{"compound": "NiRuIr6", "space_group": "P4/mmm, no. 123", "system": "193Ir Mössbauer parameters", "method": "r²SCAN", "average Mössbauer isomer shift (IS) referenced to iridium metal [mm/s]": 0.38}
{"compound": "LaIr2SnP", "space_group": "P4/nmm", "system": "193Ir Mössbauer spectrum", "method": "r²SCAN", "average Mössbauer isomer shift (IS) referenced to iridium metal [mm/s]": -0.21}
{"compound": "Mg2Ir5AlSi2", "space_group": "P4/mbm, no. 127", "system": "193Ir Mössbauer parameters", "method": "r²SCAN", "average Mössbauer isomer shift (IS) referenced to iridium metal [mm/s]": -0.43}
{"compound": "Hf4RuIr3", "space_group": "I4/mmm", "system": "193Ir Mössbauer spectrum", "method": "r²SCAN", "average Mössbauer isomer shift (IS) referenced to iridium metal [mm/s]": 1.44}
{"compound": "Nb5Ir7", "space_group": "Pmm2", "system": "193Ir Mössbauer spectrum", "method": "r²SCAN", "average Mössbauer isomer shift (IS) referenced to iridium metal [mm/s]": 0.83}
{"compound": "WNi5Ir4", "space_group": "P-1, no. 2", "system": "193Ir Mössbauer parameters", "method": "r²SCAN", "average Mössbauer isomer shift (IS) referenced to iridium metal [mm/s]": 0.76}
{"compound": "Fe2Ru2Ir5", "space_group": "C2/m", "system": "193Ir Mössbauer spectrum", "method": "r²SCAN", "average Mössbauer isomer shift (IS) referenced to iridium metal [mm/s]": 0.50}
{"compound": "La5Ir19P12", "space_group": "P-62m, no. 189", "system": "193Ir Mössbauer parameters", "method": "r²SCAN", "average Mössbauer isomer shift (IS) referenced to iridium metal [mm/s]": -0.91}
{"compound": "TiIr5Ga4", "space_group": "P4/mmm", "system": "193Ir Mössbauer spectrum", "method": "r²SCAN", "average Mössbauer isomer shift (IS) referenced to iridium metal [mm/s]": -0.70}
{"compound": "Np2Rh3Ir3", "space_group": "Pmmm, no. 47", "system": "193Ir Mössbauer parameters", "method": "r²SCAN", "average Mössbauer isomer shift (IS) referenced to iridium metal [mm/s]": 0.86}
{"compound": "FeRhIr3B3", "space_group": "Pmmm, no. 47", "system": "193Ir Mössbauer parameters", "method": "r²SCAN", "average Mössbauer isomer shift (IS) referenced to iridium metal [mm/s]": -0.25}
{"compound": "Sc6MnIr5", "space_group": "Cmmm", "system": "193Ir Mössbauer spectrum", "method": "r²SCAN", "average Mössbauer isomer shift (IS) referenced to iridium metal [mm/s]": 1.27}
{"compound": "Zr2Ir3Ga9", "space_group": "Cmcm, no. 63", "system": "193Ir Mössbauer parameters", "method": "r²SCAN", "average Mössbauer isomer shift (IS) referenced to iridium metal [mm/s]": -0.41}
{"compound": "HfZrIr2", "space_group": "Cmcm", "system": "193Ir Mössbauer spectrum", "method": "r²SCAN", "average Mössbauer isomer shift (IS) referenced to iridium metal [mm/s]": 1.69}
{"compound": "IrP2O7", "space_group": "P-1", "system": "193Ir Mössbauer spectrum", "method": "r²SCAN", "average Mössbauer isomer shift (IS) referenced to iridium metal [mm/s]": -1.51}
{"compound": "MgMo4Ir5", "space_group": "P4/mmm, no. 123", "system": "193Ir Mössbauer parameters", "method": "r²SCAN", "average Mössbauer isomer shift (IS) referenced to iridium metal [mm/s]": 0.96}